Simulation summary

PBEsol ΔSCF on r²SCAN+rVV10 geometries gives a Cl atom (bonded to Al, and to Hf of the surface; one of 2 alike) of intact adsorbed AlCl3 on bare monoclinic HfO2(-111) (coverage 0.76 per nm²) (remark: its lab check passed, but had no case like this) a Cl 2p3/2 BE (vs. E<sub>vac</sub> of the adsorbate-free surface, one-point calibration to experiment) of 204.55 eV.